HSE06 with spin–orbit coupling predicts that holes in CaSi7N10 (space group Pc) has a Seebeck coefficient α for a doping density of 1e+18/cm³ at 600 K of 758 μV/K, a Seebeck coefficient α for a doping density of 1e+19/cm³ at 600 K of 560 μV/K, a Seebeck coefficient α for a doping density of 1e+20/cm³ at 600 K of 362 μV/K and a Seebeck coefficient α for a doping density of 1e+21/cm³ at 600 K of 170 μV/K.
HSE06 with spin–orbit coupling predicts that conduction electrons in BaSbSe2F (space group P-1) has a Seebeck coefficient α for a doping density of 1e+18/cm³ at 600 K of -566 μV/K, a Seebeck coefficient α for a doping density of 1e+19/cm³ at 600 K of -369 μV/K, a Seebeck coefficient α for a doping density of 1e+20/cm³ at 600 K of -186 μV/K and a Seebeck coefficient α for a doping density of 1e+21/cm³ at 600 K of -81 μV/K.
HSE06 with spin–orbit coupling predicts that electrons in MgZnTe2 (space group Pmn21) has a Seebeck coefficient α for a doping density of 1e+18/cm³ at 600 K of -414 μV/K, a Seebeck coefficient α for a doping density of 1e+19/cm³ at 600 K of -244 μV/K, a Seebeck coefficient α for a doping density of 1e+20/cm³ at 600 K of -127 μV/K and a Seebeck coefficient α for a doping density of 1e+21/cm³ at 600 K of -74 μV/K.
HSE06 with spin–orbit coupling predicts that electrons in AgZn2GaO4 (space group I-42m) has a Seebeck coefficient α for a doping density of 1e+18/cm³ at 600 K of -406 μV/K, a Seebeck coefficient α for a doping density of 1e+19/cm³ at 600 K of -216 μV/K and a Seebeck coefficient α for a doping density of 1e+20/cm³ at 600 K of -73 μV/K.